* B2 CoGa [Pm-3m], on the lattice of CoAl: r2SCAN meta-GGA elastic constant C12 202.9 GPa, elastic constant C44 139.3 GPa, largest spin moment on one atom 0.419 μB, Poisson's ratio (Hill average) 0.366, longitudinal speed of sound in a polycrystal 5.602 km/s, transverse speed of sound in a polycrystal 2.573 km/s
* Sc<sub>3</sub>MgB<sub>8</sub> [P6/mmm]: DFT (PBEsol) (remark: doubtful) elastic constant C12 54.76 GPa
* ZrVGe2 [P4/mmm]: DFT (PBEsol) elastic constant C12 156.2 GPa, elastic constant C13 30.53 GPa, elastic constant C33 285.8 GPa, elastic constant C44 16.58 GPa, largest spin moment on one atom 0.485 μB, Drude plasma energy (mean over directions) 3.128 eV